First-principles data

[the Boltzmann equation for a metal (r2SCAN, scaled by Ziman's formula, with PBEsol's spin-orbit correction)] cubic Ta5Ru3 [Im-3m, no. 229], spin-orbit: if heavy: phonon-limited resistivity at 77 K from the Ziman formula (r2SCAN, including any spin-orbit correction) = 6.18 μΩ-cm
[r2SCAN+rVV10] tetragonal Ta2PtSe2 [I4/mmm, no. 139]: modulus of rigidity = 37 GPa, Young's modulus = 97 GPa
[r²SCAN] 2H-molybdenum ditelluride [P63/mmc, no. 194]: r2SCAN electronic dielectric constant = 15.28; vs lab value: electronic permittivity 20.3 (2H, in the basal plane, infrared reflectivity)
[r²SCAN] tetragonal Be5Ge2Si3N10 [P-4m2, no. 115], temperature: 300: phonon thermal conductivity κph in the direction where it is highest, from the Boltzmann equation with r2SCAN at 300 K = 177.14 W/(m·K), isotropic average of the lattice thermal conductivity tensor at 300 K without isotopic disorder (phonon Boltzmann equation, r2SCAN meta-GGA) = 163.98 W/(m·K), proportion of heat-carrying phonon scattering due to four-phonon interactions in an r2SCAN BTE calculation at 300 K = 2.0 %, mean free path above which phonons carry half of the heat at 300 K (Boltzmann transport, r²SCAN) = 96.9 nm, phononic thermal conductivity κph parallel to the crystallographic a axis at 300 K from the BTE at the r2SCAN level = 177.14 W/(m·K), b-axis κl at T = 300 K obtained by solving the BTE with the r²SCAN functional = 177.14 W/(m·K)
[HSE06] Be4PoTe3 [P-43m]: calculated Eg (direct) = 2.22 eV
[Boltzmann equation in r2SCAN+U, with Cs's mass set to 204.4] rhombohedral Cs2Mo4O13 (cesium tetramolybdate) [R3, no. 146], temperature: 300, mass of: Cs, mass: 204.4: orientation-averaged phonon thermal conductivity at 300 K from the Boltzmann transport equation using r²SCAN+U and a modified mass for one element = 1.11 W/(m·K), lattice thermal conductivity along the most conductive direction at 300 K from the Boltzmann transport equation (r2SCAN+U, atomic mass of one element changed) = 1.42 W/(m·K), lowest directional κL at 300 K (r2SCAN+U, phonon BTE, one element's mass altered) = 0.48 W/(m·K), lattice thermal conductivity anisotropy ratio κ_max/κ_min at 300 K (BTE, r2SCAN+U, one element's mass changed) = 2.93, average κL without isotope scattering at 300 K (r2SCAN+U BTE, one element's mass changed) = 1.11 W/(m·K), mean relative phonon linewidth at 300 K (BTE, r2SCAN+U, one element's mass changed) = 2.80 %
[r²SCAN] rhombohedral Ti3N (10-10) surface [R-3c, no. 167]: γ_surf = 2.48 J m-2
[Boltzmann equation in r2SCAN+rVV10] orthorhombic PtSiS [Pbca, no. 61]: wave-like tunneling fraction of the lattice thermal conductivity at 300 K from the Boltzmann transport equation with r2SCAN = 0.00 %, κL,max/κL,min at 300 K (r2SCAN, BTE) = 2.01, worst-direction phonon thermal conductivity kph at 300 K (Boltzmann transport, r2SCAN) = 20.74 W/(m·K), mean ratio of phonon line width to phonon frequency at 300 K (DFT-BTE, r2SCAN) = 0.30 %, isotropically averaged lattice contribution to the thermal conductivity at 300 K (vdW-corrected r2SCAN) = 32.8 W/(m·K)
[r²SCAN] tetragonal Sc2CuN [P4/nmm, no. 129]: bulk modulus = 138 GPa
[Ziman's formula (on r2SCAN's electron-phonon coupling, with PBEsol's spin-orbit correction)] Zr2CI2 [R-3m]: temperature coefficient of the phonon-limited resistivity at 300 K (r2SCAN, with any spin-orbit correction) = 0.421 % per K
[the Bethe-Salpeter equation for an X-ray absorption spectrum (on r2SCAN's bands)] triclinic Ga3OCl5 [P-1, no. 2]: O K-edge XANES first-peak cross section (BSE) = 3.10 Mb
[r²SCAN] rhombohedral Sc3Ti4Ge2N10 [R-3m, no. 166]: mean atomic volume = 10.7 Å³/atom